Simulation summary

DFT-LDA gives ReSSe [Pm] (remark: doubtful: it includes the strain energy of another functional's geometry) a heat of formation of -0.4 eV atom⁻¹.
HSE predicts that wurtzite-stannite Cu2GeHgS4 [Pmn2_1] (+2.25% biaxial strain in the (010) plane, other dimensions held) has a computed direct band gap of 1.141 eV and a mean in-plane normal stress in the tension-positive convention of 3.467 GPa. As measured, unstrained Cu2GeHgS4 (high-temperature orthorhombic, Pmn21) has a band gap of 1.6 eV.
HSE predicts that intermetallic MnV5Cr2 [I4/mmm] has a volume of 12 Å³ per atom.
GGA-PBEsol gives BaLa5Se8 (barium lanthanum selenide) [I-4] (remark: without LO-TO splitting) a highest phonon wavenumber at q = 0 (without LO–TO splitting) of 169 cm-1.
AM05 gives intermetallic NiW3 [Fm-3m] a volume of 14 Å³ per atom.
HSE predicts that Cd2SnZn2Te5 [Cm] (Cm order with 53% unlike pairs) (remark: doubtful: the cells may differ in a second way, such as a distortion that only some of them made, so their differences needn't come from the stated change) has a computed energy band gap of 1.3 eV.
GGA-PBEsol predicts that PtTe (platinum telluride) [P6_3/mmc] has a heat of formation of -0.2 eV atom⁻¹.
GGA-PBEsol gives InAl2GaP3Sb [Ima2] an electron band mass of 0.18 mₑ.